Computed values

At the LDA level, orthorhombic LiCu2Ag2Zn4 (Immm) (remark: doubtful: it includes the strain energy of another functional's geometry) shows an enthalpy of formation of -0.07 eV per atom.
At the optPBE-vdW level, Ga4AlP3Sb2 (Cm) (remark: doubtful: it includes the strain energy of another functional's geometry) shows an enthalpy of formation of -0.31 eV per atom.
At the r2SCAN level, rhombohedral ordered Cd0.4Zn0.6S0.4Te0.6 (R3m) shows an enthalpy of formation of -0.63 eV per atom.
At the MS0 level, CaPtAl (P4/nmm) (remark: doubtful: it includes the strain energy of another functional's geometry) shows an enthalpy of formation of -0.99 eV per atom.
At the r2SCAN level, monoclinic Rb2SrSn2Se4 (C2/m) shows an enthalpy of formation of -1.23 eV per atom.
At the LDA level, monoclinic ordered Sr3Hg2Sn1.5Ge0.5 (C2) (remark: doubtful: it includes the strain energy of another functional's geometry) shows an enthalpy of formation of -0.66 eV per atom.
According to SCAN, orthorhombic ordered MgS0.2Te0.8 (Imm2) (remark: doubtful: it includes the strain energy of another functional's geometry) has an enthalpy of formation of -1.10 eV per atom.
According to r2SCAN, monoclinic ordered W0.5Mo0.5PSb (Cm) has an enthalpy of formation of -0.15 eV per atom.
At the r²SCAN+SOC level, cubic RhSn2 (Fm-3m) (remark: doubtful: it includes the strain energy of another functional's geometry) shows an enthalpy of formation of -0.40 eV per atom.
At the PBEsol level, monoclinic Sc8FeCu2 (C2/m) shows an enthalpy of formation of -0.16 eV per atom.
At the HSE06 level, trigonal ordered Mg0.25Zn0.75Se0.75Te0.25 (P3m1) shows an enthalpy of formation of -0.92 eV per atom.
According to r2SCAN, YFePdSi2 (I-4m2) (remark: doubtful: it includes the strain energy of another functional's geometry) has an enthalpy of formation of -0.71 eV per atom.
According to MACE-MPA-0 (machine-learned potential), monoclinic Bi3SbO2S4 (Cm) (remark: doubtful: it relaxed to a cell whose proportions differ from the given one's by over 8%) has an enthalpy of formation of -0.69 eV per atom.
At the MS1 level, orthorhombic CaZrO3 (Pnma) (remark: doubtful: it includes the strain energy of another functional's geometry) shows an enthalpy of formation of -3.46 eV per atom. Experimentally, it has a formation enthalpy of -1765.2 kJ/mol (298 K).
At the vdW-DF2 level, trigonal Mg3La3Cu3As5P (P31m) (remark: doubtful: it includes the strain energy of another functional's geometry) shows an enthalpy of formation of -0.86 eV per atom.
At the HSE06 level, trigonal LaYGa2Al2 (P-3m1) (remark: doubtful: it includes the strain energy of another functional's geometry) shows an enthalpy of formation of -0.69 eV per atom.
According to MS-PBEl, tetragonal Ti6C2N (P42/mnm) (remark: doubtful: it includes the strain energy of another functional's geometry) has an enthalpy of formation of -0.89 eV per atom.
At the PBEsol level, SnPb7S2Se2Te4 (I4mm) shows an enthalpy of formation of -0.41 eV per atom.
At the PET-OMat-S (machine-learned potential) level, rhombohedral Ta5Nb2Ni6 (R-3m) shows an enthalpy of formation of -0.27 eV per atom.
At the PBEsol level, CsPdO6I (P312) shows an enthalpy of formation of -0.78 eV per atom.
At the optB88-vdW level, Mg2Hg4Se5S (P1) (remark: doubtful: it includes the strain energy of another functional's geometry) shows an enthalpy of formation of -0.54 eV per atom.
According to BEEF-vdW, TiNb3C2As2 (P3m1) (remark: doubtful: it includes the strain energy of another functional's geometry) has an enthalpy of formation of -0.74 eV per atom.
At the SOGGA level, CuSbTe (Pnma) shows an enthalpy of formation of 0.03 eV per atom.
According to SCAN, Pb3Sn2Se2Te3 (C2/m) (remark: doubtful: it includes the strain energy of another functional's geometry) has an enthalpy of formation of -0.37 eV per atom.
At the WC level, orthorhombic ordered K2LiAl0.5Ga0.5P2 (I222) shows an enthalpy of formation of -0.66 eV per atom.
At the rev-vdW-DF2 level, half-Heusler ZrIrAs (F-43m) (remark: doubtful: it includes the strain energy of another functional's geometry) shows an enthalpy of formation of -0.90 eV per atom.
At the r2SCAN level, tetragonal Sr2CaAu2 (P4/mbm) (remark: doubtful: it includes the strain energy of another functional's geometry) shows an enthalpy of formation of -0.70 eV per atom.
According to PBEsol, tetragonal Nb3Al2 (P4/mbm) has an enthalpy of formation of -0.26 eV per atom.
At the r2SCAN level, Ir3Zn2Ga (Cmmm) shows an enthalpy of formation of -0.34 eV per atom.
At the r²SCAN+D3(BJ)-ATM level, trigonal Mg3RhAg2 (P-3m1) shows an enthalpy of formation of -0.31 eV per atom.
At the r2SCAN level, orthorhombic ordered PbSnSe0.25S1.25Te0.5 (Fmm2) shows an enthalpy of formation of -0.46 eV per atom.
At the optB88-vdW level, monoclinic KIrTeSe (C2/m) (remark: doubtful: it includes the strain energy of another functional's geometry) shows an enthalpy of formation of -0.52 eV per atom.